Calculated properties

r2SCAN with HSE06 band edges gives interstitial vanadium in scheelite-type VYO4 an emission width at 300 K (electron capture at charge +3) of 0.50 eV.
r2SCAN with HSE06 band edges gives Ta on Na's site in NaTa3O8 [Ibam] (in the growth that favours it most) (remark: further charges may be stable) a formation energy with Fermi level in mid gap of -3.80 eV.
r²SCAN predicts that a random substitutional alloy of InN0.932Sb0.068 [P6_3mc, no. 186] has a mean nearest neighbour distances (In–N) of 2.18 Å and a mean nearest neighbour distances (In–Sb) of 2.67 Å.
r2SCAN with HSE06 band edges gives interstitial Si in Li2MgSi [P-43m] (in the growth that favours it most) (remark: further charges may be stable) a formation energy with Fermi level in mid gap of 3.08 eV.
r2SCAN with HSE06 band edges predicts that substitutional holmium on the calcium site in Ca3SiO [Imma, no. 74] (site 4e at 0 0.25 0.04) (remark: 4f levels left out) has a transition level above valence band (+1/0) of 0.59 eV and a transition level below conduction band (+1/0) of 0.00 eV.
r²SCAN predicts that CuNiBa2P2 [P-6m2, no. 187] has a formation energy of -0.86 eV/atom.
r²SCAN predicts that the (011) surface of BaNpO2(PO4)·H2O [P2_1/c, no. 14] (terminated by H (out of OH), with O (out of OH), NpO2 (out of NpO2H), O, H (out of NpO2H), H, H (out of OH), O (out of OH) and P beneath) has a filled surface states above valence top of 0.13 eV and a tensile surface stress averaged over directions of 0.3 N/m.
HSE06 gives a vacant aluminum site in AlZnAsS [R3m, no. 160] a transition level above valence band (0/-1) of 0.73 eV, a transition level below conduction band (0/-1) of 1.53 eV, a transition level above valence band (-1/-2) of 1.10 eV, a transition level below conduction band (-1/-2) of 1.17 eV, a transition level above valence band (-2/-3) of 1.82 eV and a transition level below conduction band (-2/-3) of 0.45 eV.